With HSE06-D3(BJ) on r2SCAN+rVV10 geometries, we obtain for a PtSSe (Se-Pt-S from the bottom) on HfS2 bilayer as its top layer slides from the AbC AcB into the AbC BaC stacking (stacking sequence read from the bottom up, capital letters denote anions, lattice-matched by strain) (remark: not checked against measurements) a change in the electrostatic potential step (top vacuum minus bottom vacuum) of -82.7 mV and a switchable 2D polarization (half the absolute change in out-of-plane dipole moment per unit area) of 0.366 pC/m.
With HSE06-D3(BJ) on r2SCAN+rVV10 geometries, we obtain for a bilayer of α-In2Se3-type Al2Te3 (fourfold side up) on α-In2Se3-type Al2Te3 (fourfold side down) sliding from AbBcA BaCcB to AbBcA CbAaC stacking (sites lettered from the bottom, anions in capitals) (remark: not checked against measurements) a change in the electrostatic potential step (top vacuum minus bottom vacuum) of -73.3 mV and a switchable 2D polarization (half the absolute change in out-of-plane dipole moment per unit area) of 0.324 pC/m.